DFT results

Crystal & Case & Theory & Remark & Intrinsic coercive field from the path's steepest slope (forward) [MV/cm] & Intrinsic coercive field from the path's steepest slope (backward) [MV/cm] \\
\hline
polar orthorhombic (Pca21) ZrO2 with Lu on 12.5% of the cation sites and Ta on 12.5% of the cation sites & stress-free, one quasi-random Zr24Lu4Ta4O64 cell, uniform polarization reversal with oxygen crossing the cation planes, through Pbcm & LDA & the same calculation in r2SCAN+rVV10 missed its lab check; real films switch at far lower fields & 15.6 & 16.7 \\
polar orthorhombic (Pca21) HfO2 with Ce on 25% of the cation sites & stress-free, one quasi-random Hf24Ce8O64 cell, uniform polarization reversal with the polar and spacer layers swapping roles & r²SCAN & the same calculation in r2SCAN+rVV10 missed its lab check; real films switch at far lower fields & 9.0 & 6.2 \\
wurtzite Al0.67Sc0.33N in which Mg replaces 4.17% of the cations and O replaces 4.17% of the anions & stress-free, one quasi-random Al30Sc16Mg2N46O2 cell, uniform polarization reversal through the layered hexagonal structure & r2SCAN+rVV10 & this method missed its lab check; real films switch at far lower fields & 10.4 & 10.4 \\
gadolinium-doped ZrO2 in the polar Pca2_1 phase, Gd on 6.25% of cation sites with compensating V_O on 1.56% of O sites & (001) film at -2% biaxial strain, one quasi-random Zr30Gd2O63 cell, uniform polarization reversal through the tetragonal structure & r²SCAN & the same calculation in r2SCAN+rVV10 missed its lab check; real films switch at far lower fields & 7.5 & 5.8 \\
polar orthorhombic (Pca21) Hf0.5Zr0.5O2 with V on 12.5% of the cation sites and N on 6.25% of the anion sites & stress-free, one quasi-random Hf14Zr14V4O60N4 cell, uniform polarization reversal through the tetragonal structure & r2SCAN+rVV10 & this method missed its lab check; the tetragonal structure is distorted; real films switch at far lower fields & 31.1 & 20.5 \\
lanthanum-doped Hf0.5Zr0.5O2 in the polar Pca2_1 phase, La on 6.25% of cation sites with compensating V_O on 1.56% of O sites & (111) film at -1% biaxial strain, one quasi-random Hf15Zr15La2O63 cell, uniform polarization reversal with the polar and spacer layers swapping roles & r2SCAN+rVV10 & this method missed its lab check; real films switch at far lower fields & 8.7 & 5.4 \\
w-ZnO:Mg with Mg at 66.7% of cation sites & (0001) film at -1% biaxial strain, one quasi-random Mg32Zn16O48 cell, uniform polarization reversal through the layered hexagonal structure & LDA & the same calculation in r2SCAN+rVV10 missed its lab check; real films switch at far lower fields & 26.1 & 26.1 \\
nickel-doped ZrO2 in the polar Pca2_1 phase, Ni on 3.12% of cation sites with compensating V_O on 1.56% of O sites & stress-free, one quasi-random Zr31NiO63 cell, uniform polarization reversal through the tetragonal structure & GGA-PBEsol & the same calculation in r2SCAN+rVV10 missed its lab check; probably an upper bound; real films switch at far lower fields & 10.7 & 8.6 \\
polar Pca2₁ ZrO2 with cation-site fractions of 6.25% Gd and 6.25% Ta & stress-free, one quasi-random Zr28Gd2Ta2O64 cell, uniform polarization reversal with the polar and spacer layers swapping roles & LDA & the same calculation in r2SCAN+rVV10 missed its lab check; real films switch at far lower fields & 9.0 & 10.1 \\
Zn-Nb co-doped wurtzite GaN with 25% Zn and 12.5% Nb on the cation sites & stress-free, one quasi-random Ga30Zn12Nb6N48 cell, uniform polarization reversal through the layered hexagonal structure & LDA & the same calculation in r2SCAN+rVV10 missed its lab check; real films switch at far lower fields & 24.1 & 23.9 \\
Pca2_1 Hf0.5Zr0.5O2:(La,Ge) with 6.25% La and 3.12% Ge on the cation sublattice and 1.56% charge-compensating V_O on the O sublattice & stress-free, one quasi-random Zr15Hf14La2GeO63 cell, uniform polarization reversal with the polar and spacer layers swapping roles & GGA-PBEsol & the same calculation in r2SCAN+rVV10 missed its lab check; includes an atom's hop to another site; real films switch at far lower fields & 16.8 & 10.5 \\
Ce-doped Pca21 ZrO2, 12.5% of cation sites, with (100)-layered dopants occupying adjacent cation planes in sequence & stress-free, Zr28Ce4O64 cell, uniform polarization reversal with the polar and spacer layers swapping roles & GGA-PBEsol & the same calculation in r2SCAN+rVV10 missed its lab check; real films switch at far lower fields & 6.8 & 7.0 \\
polar orthorhombic (Pca21) Hf0.5Zr0.5O2 with Ca on 3.12% of the cation sites and compensating vacancies on 1.56% of the O sites & (111) film at +1% biaxial strain, one quasi-random Zr16Hf15CaO63 cell, uniform polarization reversal with oxygen crossing the cation planes, through Pbcm & LDA & the same calculation in r2SCAN+rVV10 missed its lab check; real films switch at far lower fields & 19.9 & 17.6 \\
polar orthorhombic (Pca21) HfO2 with In on 6.25% of the cation sites and Ta on 6.25% of the cation sites & stress-free, one quasi-random Hf28In2Ta2O64 cell, uniform polarization reversal with the polar and spacer layers swapping roles & r²SCAN & the same calculation in r2SCAN+rVV10 missed its lab check; real films switch at far lower fields & 17.8 & 19.7 \\
polar orthorhombic (Pca21) ZrO2 with Te on 12.5% of the cation sites & stress-free, one quasi-random Zr28Te4O64 cell, uniform polarization reversal with the polar and spacer layers swapping roles & GGA-PBEsol & the same calculation in r2SCAN+rVV10 missed its lab check; real films switch at far lower fields & 21.2 & 18.6 \\
polar orthorhombic (Pca21) Hf0.5Zr0.5O2 with Si on 6.25% of the cation sites & (001) film at -2% biaxial strain, one quasi-random Hf15Zr15Si2O64 cell, uniform polarization reversal with the polar and spacer layers swapping roles & LDA & the same calculation in r2SCAN+rVV10 missed its lab check; real films switch at far lower fields & 9.0 & 9.0 \\